formula & space group & case & functional & remark & result \\
\hline
CoPd7 & I4/mmm, #139 & - & r²SCAN & - & largest atomic moment 2.36 μB; magnetisation 0.44 T; size of the spin polarisation at Fermi level 51 %; lead of parallel spins over the best other order 47 meV per magnetic atom \\
Li3BiSiO5 & Pna2_1, #33 & (011) surface & r²SCAN & may be polar & surface energy 0.6 J/m² \\
diindium pentatelluride & Cmcm, #63 & (010) surface & r2SCAN+rVV10 & - & work function 5.3 eV \\
CaAg16Cd7Si8S32 & Cm, #8 & - & r2SCANh & - & volume 22 Å³ per atom \\
CdAsS3 & C2/m, #12 & - & r2SCAN+rVV10 & - & volume 23 Å³ per atom \\
Ba3Cu2O6 & I4/mmm, #139 & - & r²SCAN & - & density 6.29 g/cm³; energy above competing phases 89 meV/atom; cohesive energy 4.70 eV/atom; states at Fermi level 0.17 per eV per atom \\
In2SnSe & I-42d, #122 & - & r2SCAN+rVV10 & - & energy of formation -0.3 eV per atom \\
vanadyl molybdate & P4/n, #85 & - & r2SCAN+U+rVV10 & - & net moment 0.0 μB per atom \\
nickel(II) arsenate & P2_1/c, #14 & - & r2SCAN+U & - & shear modulus 57 GPa; Young's modulus 144 GPa \\
Ge7OsTe16 & I-4 & - & r2SCAN+rVV10 & - & density 5.78 g/cm³; energy above competing phases 105 meV/atom; cohesive energy 3.17 eV/atom \\
BiAuO3 & Pnma, #62 & - & HSE & - & calculated band gap 2.0 eV \\
BiScSe3 & Pnma, #62 & elements: metals & r²SCAN & - & energy of the cheapest swap of two unlike atoms 0.87 eV \\
Ra3La4O9 & Cc, #9 & (201) surface & r²SCAN & - & surface energy 0.7 J/m² \\
TiRh2 & Cmmm, #65 & - & r²SCAN & - & bulk modulus 231 GPa \\
Ca2Pd3Al & R-3m, #166 & V_Ca (q = 0) & r²SCAN & - & change of the net moment by a vacancy 0.00 μB \\
Sc2CoIr5B2 & P4/mbm & (111) surface, no spin & r²SCAN & - & surface energy 2.4 J/m² \\
Sc4V2O9 & P-3c1, #165 & - & r²SCAN & - & bulk modulus 196 GPa \\
Fe3Co4 & I4/mmm, #139 & (110) surface & r²SCAN & - & adsorption energy of F by r2SCAN -1.233 eV \\
TaReSi & P-62m, #189 & - & r²SCAN & - & bulk modulus 276 GPa \\
Ga2MoO6 & P4_2/mnm, #136 & F_i & r²SCAN & with one O atom pushed out of its site & volume that one added F atom takes up 11.3 Å³ \\
orthorhombic calcium stannate & - & - & derived from HSE06, and from the study of self-trapping (r2SCAN+rVV10, with the carrier's self-interaction removed), with any spin-orbit correction & - & calculated band gap, with any spin-orbit shift, less the depth of the self-trapped hole's level 2.62 eV \\
Lu(ClO4)3·3H2O & P-1, #2 & - & r2SCAN+rVV10 & - & volume 11 Å³ per atom \\
chalcopyrite LiGaTe2 & I-42d & (211) surface & r2SCAN+rVV10 & - & surface energy 0.5 J/m² \\
AuIn3O6 & P-1, #2 & - & r²SCAN & - & net moment 0.0 μB per atom \\
Ti2TlC & P63/mmc & - & r²SCAN & - & surface energy of the lowest termination of the easiest face 1.22 J/m²; work function of the lowest termination of the easiest face 4.30 eV \\
NbMoNi6 & Pmm2, #25 & (100) surface, non-spin-polarized & r²SCAN & - & surface energy 2.5 J/m² \\
Ti4V3Mn5 & Amm2, #38 & - & r²SCAN & - & volume 14 Å³ per atom \\
MgFeGaO4 & P4122 & - & a learned potential, on slabs that it relaxed and DFT didn't & - & mean surface energy of the equilibrium shape, from slabs that a learned potential relaxed and DFT didn't 1.793 J/m²; share of the equilibrium shape on its main form of face, from slabs that a learned potential relaxed and DFT didn't 29 %; flatness of the equilibrium shape, from slabs that a learned potential relaxed and DFT didn't 1; elongation of the equilibrium shape, from slabs that a learned potential relaxed and DFT didn't 1.07; sphericity of the equilibrium shape, from slabs that a learned potential relaxed and DFT didn't 0.97 \\
LaMg8Al4 & I4/mmm & - & r²SCAN & - & energy of formation -0.1 eV per atom \\
La2SnO5 & Pnma, #62 & - & HSE & - & calculated least direct gap 4.70 eV; density 6.08 g/cm³; energy above competing phases 34 meV/atom \\
Heusler Co2TiAl & Fm-3m, #225 & (210) surface & r²SCAN & - & work function 4.1 eV \\
V7Ga & I4/mmm, #139 & face: (0 0 1) & GGA-PBEsol & - & mean surface energy of the equilibrium shape 2.57 J/m²; flatness of the equilibrium shape 1.08; elongation of the equilibrium shape 1; sphericity of the equilibrium shape 0.97; formation energy of a 5 nm particle 0.191 eV per atom; share of the equilibrium shape on {001} 13 % \\